First-principles data

Formula  Symmetry  System  Theory  Calculated band gap [eV]
iridium monophosphide (IrP)  Pnma, No. 62  -  DFT (r2SCAN)  0.0
potassium metaniobate (KNbO$_{3}$)  Amm2, No. 38  -  DFT (LDA)  2.2
LaCuGe  P-6m2  +1.5% biaxial strain in the (0001) plane  PBEsol+SOC  0.0
HfZr$_{2}$O  C2, No. 5  at 9 GPa  optB88-vdW  0.0